First-principles data

Formula & Space group & Case & Theory & Remark & Result \\
\hline
FeB & - & (010) film, about 7 Å thick, with Co for the outermost Fe & WC & - & density of states within about 0.2 eV of the Fermi level 0.842 states/eV per atom; spin polarisation near the Fermi level -53.65 %; largest spin moment on one atom 1.343 μB \\
VOTe & Cmmm & (100) surface, 9.6 Å film & DFT (PBE) & - & density of states within about 0.2 eV of the Fermi level 0.631 states/eV per atom; spin polarisation near the Fermi level 73.67 %; largest spin moment on one atom 1.649 μB \\
HfVO$_{4}$ & No. 65 & - & DFT (PBEsol) & - & density of states within about 0.2 eV of the Fermi level 0.582 states/eV per atom; spin polarisation near the Fermi level 99.99 %; largest spin moment on one atom 1.017 μB \\
3R-Nb$_{2}$CS$_{2}$ & - & - & r²SCAN+D3(BJ) & - & density of states within about 0.2 eV of the Fermi level 0.307 states/eV per atom \\
TiTaN(100) surface & No. 65 & film thickness 7.0 Å & DFT (PBEsol) & - & density of states within about 0.2 eV of the Fermi level 0.874 states/eV per atom \\
InGaAsSb & No. 156 & - & DFT (PBE) & - & density of states within about 0.2 eV of the Fermi level 0.119 states/eV per atom \\
Li$_{5}$Sn$_{2}$(0001) surface & No. 166 & film thickness 6.6 Å & LDA (VWN) & - & density of states within about 0.2 eV of the Fermi level 0.424 states/eV per atom \\
MnP-type MoAs & Pnma & (001) surface, 9.6 Å film & DFT (PBEsol) & - & density of states within about 0.2 eV of the Fermi level 0.844 states/eV per atom \\
HfC & - & slab model of the (001) surface, thickness ≈ 12 Å, V substituted for the outermost Hf & DFT (PBE) & doubtful & density of states within about 0.2 eV of the Fermi level 0.246 states/eV per atom \\
ZrPtSi$_{2}$(100) surface & No. 31 & film thickness 4.1 Å & DFT (PBEsol) & - & density of states within about 0.2 eV of the Fermi level 0.455 states/eV per atom \\
IrCoGeSi(100) surface & No. 4 & film thickness 18.4 Å & optB88-vdW & - & density of states within about 0.2 eV of the Fermi level 0.576 states/eV per atom \\
hcp Sr & P63/mmc & (10-10) surface, 10.8 Å film & optB86b-vdW & doubtful & density of states within about 0.2 eV of the Fermi level 1.396 states/eV per atom \\
alpha-MoB$_{2}$(11-20) surface & - & film thickness 13.6 Å & DFT (PBEsol) & - & density of states within about 0.2 eV of the Fermi level 0.525 states/eV per atom \\
CoNiSi$_{4}$ & No. 123 & - & DFT (PBE) & - & density of states within about 0.2 eV of the Fermi level 0.199 states/eV per atom \\
α-WSi$_{2}$(001) surface & - & film thickness 15.6 Å & AM05 & - & density of states within about 0.2 eV of the Fermi level 0.346 states/eV per atom \\
LuY(10-10) surface & No. 166 & film thickness 6.0 Å & DFT (PBE) & - & density of states within about 0.2 eV of the Fermi level 2.363 states/eV per atom \\